Calculations on atomic H adsorbed on Co/Si-terminated CoSi(100) precovered with 10.2 H per nm² (1.56 nm² cell) with RPBE//rev-vdW-DF2 (remark: the same calculation in rev-vdW-DF2 missed its lab check on clean surfaces; the clean surface's cell may differ in width) yield a change in adsorption energy from the clean surface (positive if weaker) of 0.27 eV.